Formula & Symmetry & Case & Theory & Electron effective mass [electron masses] \\
\hline
MgZnSSe & P3m1 & at 3 GPa & r2SCAN meta-GGA & 0.22 \\